Simulation summary

When gaseous GaMe(OiPr) (name: isopropoxo(methyl)gallium) is calculated with ωB97M-V without VV10//ωB97X-D3(BJ), the dipole moment is 0.82 D. We ran ωB97M-V//ωB97X-D3(BJ) on the gas-phase silylation Ru(acac)2(CO)2 + Si2H6 → Ru(SiH3)(acac)(CO)2 + SiH3OC(CH3)(CHC(CH3)(O)) (acac: acetylacetonate) (remark: not checked against measurements) and found that its reaction enthalpy at 298 K is -28.5 kJ/mol, its Gibbs energy of reaction at 100 °C and 1 bar is -42.1 kJ/mol, its Gibbs energy of reaction at 200 °C and 1 bar is -45.7 kJ/mol, its Gibbs energy of reaction at 300 °C and 1 bar is -49.3 kJ/mol and its Gibbs energy of reaction at 400 °C and 1 bar is -52.8 kJ/mol. We ran DFT (LDA) on monoclinic (P21/c) ZrO2 with Sr on 3.12% of the cation sites and compensating vacancies on 1.56% of the O sites (clamped to the polar phase's (001) plane at +2% biaxial strain, in its own lowest orientation, one quasi-random Zr31SrO63 cell) (remark: not checked against measurements) and found that its computed band gap (counting any defect levels) is 3.61 eV. When an isolated pair of neutral Ne and Hg atoms (lowest electronic state found, head-on collision, by centre-of-mass energy) is calculated with scalar-relativistic CCSD(T) (remark: not checked against measurements), the distance of closest approach (at 1 eV) is 2.199 Å, the distance of closest approach (at 3 eV) is 1.885 Å, the distance of closest approach (at 10 eV) is 1.563 Å, the distance of closest approach (at 30 eV) is 1.293 Å, the distance of closest approach (at 100 eV) is 1.007 Å and the distance of closest approach (at 300 eV) is 0.760 Å. When an O atom (in CH3O3S, which has no bond to the surface; bonded to S; accepting 2 H bonds from O) of reacted MeSO3H (split into CH3O3S (with no bond to the surface) and H (on O)) on (0001)-oriented α-Al₂O₃ with its surface hydroxylated to 15.3 bridging OH per nm² (0.73 nm⁻² coverage) is calculated with r2SCAN ΔSCF on r2SCAN+rVV10 geometries (remark: not checked against measurements; other products may be lower), the core-level O 1s binding-energy shift (relative to O bonded to S in gaseous MeSO3H) is -2.26 eV, the initial-state part of the O 1s shift (relative to O bonded to S in gaseous MeSO3H) is -0.98 eV and the final-state (screening) part of the O 1s shift (relative to O bonded to S in gaseous MeSO3H) is -1.28 eV. We ran scalar-relativistic Hartree-Fock on an isolated pair of neutral Cr and Ta atoms (lowest electronic state found, head-on collision, by centre-of-mass energy) (remark: not checked against measurements; lacks spin-orbit coupling, which matters here) and found that its distance of closest approach (at 3 eV) is 1.959 Å, its distance of closest approach (at 10 eV) is 1.587 Å, its distance of closest approach (at 30 eV) is 1.308 Å and its distance of closest approach (at 100 eV) is 1.049 Å. When gaseous IrCl3⁺ (doublet, cation of: iridium trichloride) is calculated with ωB97M-V//ωB97X-D3(BJ) (remark: a ground state's spin is unsure), the electronic energy of the quartet relative to the doublet is 0.06 eV. We ran G0W0 from r2SCAN + r2SCAN+rVV10 relaxation energies on a B atom occupying a Se lattice site in 2H-molybdenum diselenide (remark: not converged with the cell's size; not checked against measurements) and found that its transition level above valence band (0/-1) is 0.24 eV.